Compound	Case	Method	Remark	Quadrupole coupling C_Q of ¹⁷O [MHz]
amorphous ternary oxide containing indium and zinc in a mole ratio of 2 to 1	O atom (bonded to 2 In and 1 Zn; 2.77 Å from the defect) at interstitial H (charge -1; as a hydroxyl; nearest metals Zn at 2.4 Å, Zn at 2.5 Å, In at 2.7 Å, In at 2.8 Å and In at 3.0 Å)	HSE06 on r²SCAN geometries	such values missed their lab check; a learned potential made the glass; metals trap two of the electrons, and in HSE06 such forms are almost never as stable as charge +1; includes a lasting rearrangement of the glass; the sign means little, as η is near 1	-3.00
amorphous ternary oxide containing indium and gallium in a mole ratio of 2 to 1	O atom (bonded to 2 In and 1 Ga; 3.42 Å from the defect) at interstitial H (charge -1; as a hydroxyl; nearest metals Ga at 2.4 Å, In at 2.5 Å, In at 2.7 Å, In at 2.9 Å and In at 3.0 Å)	HSE06 on r²SCAN geometries	such values missed their lab check; a learned potential made the glass; the structure isn't a minimum in HSE06; it may ionize in a larger cell; metals trap two of the electrons, and in HSE06 such forms are almost never as stable as charge +1	5.15
amorphous ternary oxide containing gallium and zinc in a mole ratio of 2 to 1	O atom (bonded to 3 Ga; 3.48 Å from the defect) at an O vacancy holding one H (charge +1; as H on metal; the missing O was bonded to 2 Ga and 1 Zn; nearest metals Ga at 1.6 Å, Zn at 2.4 Å, Ga at 2.4 Å, Ga at 3.1 Å and Ga at 3.1 Å)	HSE06 on r²SCAN geometries	such values missed their lab check; a learned potential made the glass	5.83
amorphous InGaZnO_x (In/Ga/Zn molar ratio 3/2/1)	O atom (bonded to 3 In and 1 Ga at 2.08 to 2.24 Å), melt-quench model no. 8, without defects	LAK on r²SCAN geometries	such values missed their lab check; a learned potential made the glass; the sign means little, as η is near 1	-2.23
amorphous ternary oxide containing gallium and zinc in a mole ratio of 1 to 1	O atom (bonded to 2 Ga and 1 Zn; 3.26 Å from the defect) at an O vacancy holding two H (charge +2; as one H on metal and a hydroxyl; the missing O was bonded to 2 Ga and 1 Zn; nearest metals Ga at 1.8 Å, Zn at 2.2 Å, Ga at 2.9 Å, Zn at 3.1 Å and Ga at 3.2 Å)	LAK on r²SCAN geometries	such values missed their lab check; a learned potential made the glass	4.60
amorphous ternary oxide containing indium and zinc in a mole ratio of 1 to 5	O atom (bonded to 1 In and 3 Zn at 1.89 to 2.19 Å), melt-quench model no. 6, without defects	r²SCAN with semicore states	such values missed their lab check; a learned potential made the glass	2.32
amorphous ternary oxide containing indium and gallium in a mole ratio of 1 to 2	O atom (bonded to 3 Ga at 1.85 to 2.28 Å), melt-quench model no. 6, without defects	r²SCAN with semicore states	such values missed their lab check; a learned potential made the glass; the sign means little, as η is near 1	-4.86
amorphous In-Ga oxide (In:Ga = 1:5)	O atom (bonded to 3 Ga; 3.05 Å from the defect) at an O vacancy holding one H (charge +1; as H on metal; the missing O was bonded to 3 Ga; nearest metals Ga at 1.5 Å, Ga at 1.9 Å, Ga at 3.4 Å, Ga at 3.6 Å and Ga at 3.6 Å)	LAK on r²SCAN geometries	such values missed their lab check; a learned potential made the glass; includes a lasting rearrangement of the glass	5.58